Q: What does r²SCAN ΔSCF on r²SCAN+rVV10 geometries give for an F atom (in a molecule with no bond to the surface; bonded to Cl) of intact adsorbed ClF3 on dimerized Si(100) (2×1) fully covered by OH/H pairs, one per dimer, with the OH groups in line along one side of the row (coverage = 0.85/nm2) (remark: not checked against measurements; the surface is metastable, as it has a lower form; at best metastable, as a reacted form is lower; less sure, as electrons probably drifted into a level that the hole pulls down; a charge-transfer final state, so the main line may lie higher)?
A: The F 1s core-level binding energy shift ΔEB referenced to F in the 1.61 Å F–Cl bond of the free ClF3 molecule is -5.69 eV and the final-state (screening) part of the F 1s shift (relative to F bonded to Cl in gaseous ClF3, 1.61 Å from its heavy neighbour) is -4.11 eV.

Task: estimate the r²SCAN ΔSCF on r²SCAN+rVV10 geometries result for an F atom (bonded to C; F-C 1.35 Å) of intact adsorbed hexafluorobutadiene on surface-fluorinated (-111)-oriented monoclinic HfO2 (fluorine areal density 18.3 nm⁻²) (coverage = 0.76/nm2) (remark: not checked against measurements; the surface is metastable, as it has a lower form).
Answer: F 1s core-level binding energy shift ΔEB referenced to F in the 1.35 Å F–C bond of the free C4F6 molecule -0.64 eV, initial-state part of the F 1s shift (relative to F bonded to C in gaseous C4F6, 1.35 Å from its heavy neighbour) 0.26 eV and final-state (screening) part of the F 1s shift (relative to F bonded to C in gaseous C4F6, 1.35 Å from its heavy neighbour) -0.90 eV

Task: estimate the PBEsol ΔSCF on r²SCAN+rVV10 geometries result for an F atom (bonded to In of the surface; F-surface In 2.09 Å) of reacted ClF3 (split into ClF2O (with O from the slab, on In) and F (on In)) on non-crystalline InGaZnO4 carrying 6.9 OH per nm² of surface (coverage = 0.86/nm2) (remark: not checked against measurements; one small patch, and a learned potential made the glass; the surface is metastable, as it has a lower form; other products may be lower).
Answer: ΔBE F 1s vs. gaseous ClF3 reference averaged over 3 F atoms bonded to Cl -5.41 eV

Q: What does r²SCAN ΔSCF give for the F_{O}–N_{O} complex in hexagonal lanthanum oxide (P-3m1, no. 164) (charge 0, on the O site with 6 La at 2.73 Å and the O site with 4 La at 2.37 to 2.45 Å, atom: F with 6 La at 2.75 to 2.87 Å, 5 O at 3.03 to 3.08 Å and 1 N at 3.18 Å, part of the defect) (remark: such values missed their lab check, which had only other elements)?
A: The ΔEB(F 1s) relative to F_O (q = +1) is -0.17 eV, the initial-state contribution to the F 1s core-level shift relative to substitutional F on the O site in charge state +1 is -0.15 eV and the final-state component of the F 1s CLS (vs. F_O with q = +1) is -0.02 eV.

Task: estimate the PBEsol ΔSCF on r²SCAN+rVV10 geometries result for an F atom (in CHF2; bonded to C; one of 2 alike) of reacted CF2 (turned into CHF2 (with H from the slab, on C)) on (101)-oriented α-cristobalite SiO2 with 4.9 × 10¹⁴ surface Si-CH3 groups/cm² (coverage = 0.61/nm2) (remark: not checked against measurements; other products may be lower).
Answer: F 1s XPS chemical shift referenced to the F atom bonded to C in the free CF2 molecule -3.70 eV

Task: estimate the r²SCAN ΔSCF on r²SCAN+rVV10 geometries result for an F atom (bonded to Hf) of intact adsorbed HfF4 on hydroxylated anatase TiO2 (001) facet with 4.7 singly coordinated OH groups per nm² (coverage = 0.78/nm2) (remark: not checked against measurements; the real surface's full reconstruction is left out).
Answer: F 1s XPS chemical shift referenced to the F atom bonded to Hf in the free HfF4 molecule -2.90 eV, initial-state component of the F 1s binding energy shift with respect to F bound to Hf in gaseous HfF4 -1.32 eV and electronic relaxation part of the fluorine 1s XPS shift, referenced to F attached to Hf in HfF4 vapour -1.58 eV

Q: What does PBEsol ΔSCF on r²SCAN+rVV10 geometries give for an F atom (bonded to B) of intact adsorbed BF3 on hydroxylated wurtzite ZnO(0001) with a bridging OH density of 5.6 × 10¹⁴ cm⁻² (coverage = 0.92/nm2) (remark: not checked against measurements; the slab has an unscreened polarization field; a bond of the surface opens)?
A: The F 1s XPS chemical shift referenced to the F atom bonded to B in the free BF3 molecule is -5.61 eV.

Q: What does PBEsol ΔSCF on r²SCAN+rVV10 geometries give for an F atom (in C5H2F5O2; bonded to C; one of 4 alike) of reacted hexafluoroacetylacetone (enol) (split into C5H2F5O2 (on Ti) and F (on Ti)) on bare (100) face of TiN (coverage = 0.86/nm2) (remark: not checked against measurements; other products may be lower)?
A: The core-level F 1s binding-energy shift (relative to F bonded to C in gaseous Hhfac, a mean over 6 such atoms, after adding the adsorbate-free surface's work function) is -2.75 eV.

Task: estimate the PBEsol ΔSCF on r²SCAN+rVV10 geometries result for an F atom (in C4F4; bonded to C; F-C 1.31 Å; one of 2 alike) of reacted hexafluorobutadiene (split into 2 × F (on Al) and C4F4 (on Al and Ni)) on bare (110) face of NiAl (coverage = 1.08/nm2) (remark: not checked against measurements; other products may be lower).
Answer: ΔEB(F 1s) + Φ(adsorbate-free surface), relative to gaseous C4F6 F bonded to C at 1.31 Å -2.49 eV

Q: What does RPBE ΔSCF on r²SCAN+rVV10 geometries give for an F atom (bonded to W) of intact adsorbed WF6 on structurally distorted (100)-oriented cubic TaN with a bare surface (coverage = 0.65/nm2) (remark: not checked against measurements; the thin slab distorts; the surface is metastable, as it has a lower form; a lower magnetic state wasn't used; the slab is probably too thin, so it may be 0.4 eV off; a bond of the surface opens)?
A: The F 1s binding energy shift relative to F bonded to W in gas-phase WF6 (work function of the adsorbate-free surface added) is -6.41 eV.

Task: estimate the r²SCAN ΔSCF on r²SCAN+rVV10 geometries result for an F atom (in F4W; bonded to W, and to Al of the surface; one of 2 alike) of the adsorbed product of the step WF5* → WF4* + F* (earlier: WF6 dissociates at its bond to F) on bare α-Al2O3(0001) (coverage 0.73 per nm²) (remark: not checked against measurements; the product may have lower forms).
Answer: F 1s XPS chemical shift referenced to the F atom bonded to W in the free WF6 molecule -1.64 eV, initial-state component of the F 1s binding energy shift with respect to F bound to W in gaseous WF6 -0.99 eV and electronic relaxation part of the fluorine 1s XPS shift, referenced to F attached to W in WF6 vapour -0.65 eV

Q: What does RPBE ΔSCF on r²SCAN+rVV10 geometries give for an F atom (in C4F5; bonded to C; one of 5 alike) of reacted hexafluorobutadiene (split into C4F5 (on Co and Si) and F (on Si)) on adsorbate-free (111) surface of CoSi2 with Si/Co/Si as its top three atomic layers (coverage = 0.91/nm2) (remark: not checked against measurements; other products may be lower)?
A: The core-level F 1s binding-energy shift (relative to F bonded to C in gaseous C4F6, a weighted mean over 6 such atoms, after adding the adsorbate-free surface's work function) is -4.00 eV.

Q: What does r²SCAN ΔSCF on r²SCAN+rVV10 geometries give for an F atom (bonded to 2 Ga of the surface) of reacted NF3 (split into N2 (with N from the slab, on Ga) and 3 × F (on Ga)) on bare (10-10) face of GaN (coverage = 1.01/nm2) (remark: not checked against measurements; other products may be lower)?
A: The F 1s XPS chemical shift referenced to the F atom bonded to N in the free NF3 molecule is -4.24 eV, the initial-state component of the F 1s binding energy shift with respect to F bound to N in gaseous NF3 is -1.95 eV and the electronic relaxation part of the fluorine 1s XPS shift, referenced to F attached to N in NF3 vapour is -2.29 eV.

Task: estimate the PBEsol ΔSCF on r²SCAN+rVV10 geometries result for an F atom (in BF2; bonded to B, and to Si of the surface) of reacted BF3 (split into BF2 (on N and Si) and F (on Si)) on bare (0001) β-Si3N4 (coverage = 0.67/nm2) (remark: not checked against measurements; the surface is metastable, as it has a lower form; other products may be lower).
Answer: F 1s XPS chemical shift referenced to the F atom bonded to B in the free BF3 molecule -0.17 eV

Q: What does PBEsol ΔSCF on r²SCAN+rVV10 geometries give for an F atom (bonded to C, and to Al of the surface) of intact adsorbed octafluorocyclobutane on bare (10-10) face of AlN (coverage = 1.08/nm2) (remark: not checked against measurements; less sure, as electrons probably drifted into a level that the hole pulls down)?
A: The F 1s XPS chemical shift referenced to the F atom bonded to C in the free C4F8 molecule is -0.45 eV.

Q: What does RPBE ΔSCF on r²SCAN+rVV10 geometries give for an F atom (bonded to 2 W of the surface) of reacted ClF3 (split into Cl (on W) and 3 × F (on W)) on adsorbate-free W(110) (coverage = 0.88/nm2) (remark: not checked against measurements; other products may be lower)?
A: The ΔEB(F 1s) + Φ(adsorbate-free surface), relative to the average over 3 F bonded to Cl in gaseous ClF3 is -3.83 eV.

Task: estimate the HSE06 ΔSCF on r²SCAN+rVV10 geometries result for an F atom (in F5W; bonded to W; accepting an H bond from O; one of 5 alike) of the adsorbed product of the step O-H* + WF6 → O-WF5* + HF on Si0.5Ge0.5(100), with OH on each dimer's Si and H on its Ge, on alternate sides of the row (coverage 0.82 per nm²) (remark: not checked against measurements; one random arrangement of the alloy; the product may have lower forms; less sure, as electrons probably drifted into a level that the hole pulls down).
Answer: F 1s XPS chemical shift referenced to the F atom bonded to W in the free WF6 molecule -3.48 eV